DFT results

[PET-MAD-S 1.6 (machine-learned potential)] WC-type niobium mononitride, (11-20) slab, 5.9 Å thick film: γ_surf = 3.23 J m⁻²
[PET-OMAD-S+D3(BJ) (machine-learned potential)] ordered GaAs0.6Sb0.4 in C2, (100) slab, 4.7 Å thick film: γ_surf = 1.10 J m⁻²